Crystal, Space group, System, Theory, Specific surface energy [J/m2], experiment
Fe₁₃Ge₂, P1̄, (012) slab, r2SCAN meta-GGA, 2.20, -
HfPtSi, Pnma, (101) surface, r2SCAN meta-GGA, 2.29, -
Ti₅ON₄, I4/m, (001) slab, r2SCAN meta-GGA, 1.39, -
ScZr₂Ga₂, P4/mbm, (310) slab, r2SCAN meta-GGA, 1.70, -
BaBiBS₄, P1̄, (201) slab, r2SCAN meta-GGA, 0.20, -
Ag2InGaS4, I-4, (101) surface, r2SCAN meta-GGA, 0.44, -
Sr₂CuSi₃, Fmmm, (012) slab, r2SCAN meta-GGA, 0.95, -
CrNb₃S₆, P6₃22, (0001) slab, r2SCAN meta-GGA, 0.76, -
hexagonal close-packed Ni, -, (101̄1) slab, r2SCAN meta-GGA, 2.21, "Ni (Fm-3m): mean surface energy = 1.94 J/m² (at melting point, in vacuum, zero creep)"
Sb4O5I2, P21/c, (100) surface, r2SCAN+D4, 0.21, -
TlYP2Se6, P21, (001) surface, r2SCAN meta-GGA, 0.14, -
Nb₃Mo₃AlSn, R3, (112̄3) slab, r2SCAN meta-GGA, 2.48, -
Gd5S7, C2/m, (31-1) surface, r2SCAN+rVV10, 0.81, -
Zr₄ON₃, Cmmm, (010) slab, r2SCAN meta-GGA, 1.58, -
CuInAl₄S₈, R3m, (112̄0) slab, r2SCAN meta-GGA, 0.55, -
Ni₅Pt₄, I4/mmm, (211) slab, r2SCAN meta-GGA, 2.05, -